DFT results

With ωB97X-D3(BJ), we obtain for gaseous SH(NEt2)⁺ (doublet, cation of: (diethylamido)hydridosulfur) a center-to-ligand S-H separation of 1.347 angstrom, a S–N interatomic distance of 1.632 angstrom and a H-S-N bond angle of 96 degrees.